Computed values

| Formula | Symmetry | Functional | Formation energy [eV per atom] |
|---|---|---|---|
| TaLu3O7 | C2221 | PBE0 | -3.51 |